crystal  symmetry  method  density of states within about 0.2 eV of the Fermi energy [states/eV per atom]  mean carrier speed at the Fermi energy [10⁵ m/s]
Ti-Ta-Mn compound TiTa2Mn  P4/mmm  LDA  0.997  4.145